First-principles data

Compound, Space group, measured, Method, Result
elpasolite YNaCs2Cl6, -, -, HSE06, calculated least direct gap 6.51 eV; calculated band gap with spin-orbit coupling 6.47 eV
triclinic CoBa2F6, #2, -, HSE06, calculated least direct gap 5.06 eV
monoclinic NpTl2Li2Te4, #12, -, HSE06, calculated least direct gap 1.48 eV
rhombohedral TiSc3Cs3S8, #166, -, HSE06, calculated least direct gap 1.92 eV; calculated band gap with spin-orbit coupling 1.88 eV
PbTe, Cm, "PbTe (Fm-3m): band gap 0.32 eV (298 K); PbTe (rocksalt, Fm-3m): smallest direct gap 0.32 eV (300 K, direct)", HSE06, calculated least direct gap 1.25 eV; calculated band gap with spin-orbit coupling 0.57 eV; calculated least direct gap with spin-orbit coupling 0.71 eV
PbMo(BO3)2, R-3, -, HSE06, calculated least direct gap 1.79 eV
Zn2NiIrO6, P21/c, -, r2SCAN+U, calculated least direct gap 0.41 eV; calculated band gap with spin-orbit coupling 0.23 eV
RbKP3, Fmmm, -, HSE06, calculated least direct gap 1.31 eV; calculated band gap with spin-orbit coupling 1.31 eV
LiAgZnF4, Imma, -, HSE06, calculated least direct gap 3.87 eV; calculated band gap with spin-orbit coupling 3.72 eV
triclinic C15H12N4, #2, -, HSE06, calculated least direct gap 4.52 eV; calculated band gap with spin-orbit coupling 4.49 eV
triclinic Hf3Lu4O12, #2, -, GW (G0W0@r2SCAN), calculated least direct gap 6.83 eV; quasiparticle weight at valence top 0.78; quasiparticle weight at conduction bottom 0.84; calculated band gap with spin-orbit coupling 6.59 eV; calculated least direct gap with spin-orbit coupling 6.68 eV
monoclinic C10H14Cl6S2Sb2, #14, -, r2SCAN+rVV10, calculated least direct gap 3.60 eV; calculated band gap with spin-orbit coupling 3.41 eV
Sr2InWO6, P21/c, -, HSE06, calculated least direct gap 1.56 eV
trigonal RhCu2Sr3O9, #164, -, HSE06, calculated least direct gap 1.11 eV
orthorhombic Bi2ZrCs2, #72, -, HSE06, calculated least direct gap 0.73 eV; calculated band gap with spin-orbit coupling 0.55 eV; calculated least direct gap with spin-orbit coupling 0.63 eV
triclinic C32H28N6NiO4, #2, -, HSE06, calculated least direct gap 4.02 eV